DFT results

Calculations on half-Heusler YPdSb [F-43m] with SevenNet-l3i5+D3(BJ) (machine-learned potential) yield a cell volume per atom of 23.2 Å³/atom.